Computed values

r²SCAN predicts that K_Si in β-Si3N4 (relaxed off-site K, interstitial–vacancy-like configuration, defect charge -3) (remark: rough, as a distortion around the defect is nearly unstable) has a stretching force constant between K and N (the nearest N among the neighbors of K and of its starting site) of 4.6 eV/Å², a stretching force constant between K and N (the 2nd nearest N among the neighbors of K and of its starting site) of 2.9 eV/Å², a stretching force constant between K and N (the 3rd to 4th nearest N among the neighbors of K and of its starting site) of 1.6 eV/Å² and a stretching force constant between K and N (the 5th nearest N among the neighbors of K and of its starting site) of -0.2 eV/Å².